DFT results

Formula; Space group; Method; Largest long-lived d-shell local moment in the paramagnetic state [μB]; Largest instantaneous d-shell magnetic moment [μB]; Mass enhancement factor
monoclinic Hf₈Co₄As₃P; Cm; PBEsol+DMFT; 0.127; 1.438; 1.123
hexagonal NbSn₂; P6₄22; PBEsol+DMFT; 0.169; 1.775; 1.113